Computed values

ωB97M-V//ωB97X-D3(BJ) run on gas-phase dissociative ionization e⁻ + Mo(C4H6)(CO)2 → Mo(CO)2 + 1,3-C4H6⁺ + 2 e⁻, ligand: butadiene (remark: not checked against measurements; a ground state's spin is unsure) finished: thermochemical threshold E_th(0 K) = 11.73 eV
PBE0-D3(BJ)/SMD//B3LYP-D4 with 12 explicit outer waters run on reaction of [Fe(H2O)6]²⁺ with C2H8N2 in water to give [Fe(C2H8N2)(H2O)4]²⁺ and 2 H2O, ligand, in any protonation state: ethylenediamine (remark: the same calculation in ωB97M-V/SMD missed its lab check; the method's mean absolute error on like measurements is 2.2 log units; a structure keeps a stray imaginary mode) finished: base-10 logarithm of the binding constant K at 25 °C = 9.7